Computed values

B in place of Si at the interface of β-Si3N4 on Si(111), 1.95×10¹⁴ per cm² | r2SCAN (remark: another sort of site lies lower; a nearly equal site gives another shift; includes band bending; an idealized interface; this method failed its lab check) | potential step from the dopant (rise of Si3N4's bands against Si's) 0.33 eV
Cl as an interstitial at the interface of SiO2 on Si(111), abrupt model, 0.49×10¹⁴ per cm² | r2SCAN (remark: another sort of site lies lower; includes band bending; an idealized interface; this method failed its lab check) | potential step from the dopant (rise of SiO2's bands against Si's) 0.18 eV